First-principles data

Formula  Space group  System  Theory  Result
Mg3HgS4  Cmmm  neutral S vacancy (next to 1 Hg and 5 Mg), 32-atom cell, from the pure elements  r2SCAN+D3(BJ)  formation energy E$_{f}$ 1.98 eV
Ba$_{3}$ScSn$_{2}$O$_{9}$  P$\bar{3}$m1, No. 164  carbon substituting for oxygen (next to 2 Sn), 1 in 18  SevenNet-0 (machine-learned potential)  energy of substitution 6.49 eV